First-principles data

Sc2RuPt [P4/mmm], +2% isotropic strain within the (100) plane by PET-OMAD-S (machine-learned potential) -> strain energy per atom 9.737 meV per atom, mean in-plane stress σ∥ (positive = tensile) 4.613 GPa
Rb5InC2O6F2 [Pm] by DFT (PBEsol) -> calculated smallest valence-to-conduction band gap at the same k-point 3.734 eV
CaLa2Ga [P4mm] by PET-MAD-S 1.6 (machine-learned potential) (remark: without LO-TO splitting) -> highest Γ-point phonon frequency 163 cm⁻¹
MgAl2SeS3 [Cm] by DFT (PBEsol) -> isotropic aggregate VS 2.811 km/s, Debye temperature from elastic wave velocities 332.0 K
SnSiO4 [P2221] by HSE06 hybrid DFT -> a-axis length 5.306 Å, lattice constant b 8.207 Å, c-axis lattice parameter 5.049 Å, crystal density 3.184 g/cc, mean nearest-neighbour (NN) spacing 1.721 Å
Ca3SeC3 [P-6m2] by PET-MAD-S 1.6+D3(BJ) (machine-learned potential) -> mean atomic volume 19 Å^3/atom
GaAl2B2N5 [Cm] by DFT (PBEsol) -> formation energy per atom -1.0 eV atom⁻¹
In3GaSe3S [Cm] by mTASK -> calculated smallest valence-to-conduction band gap at the same k-point 1.907 eV